Computed values

Q: What does DFT-r2SCAN give for MnPd3Zn12 [P4/mmm]?
A: The Mn 3d orbital occupancy per atom is 5.9, the EF-referenced center of mass of the occupied Mn 3d partial DOS is -2.81 eV, the Pd 4d orbital occupancy per atom is 9.6, the EF-referenced center of mass of the occupied Pd 4d partial DOS is -3.58 eV, the Zn 3d orbital occupancy per atom is 10 and the EF-referenced center of mass of the occupied Zn 3d partial DOS is -7.78 eV.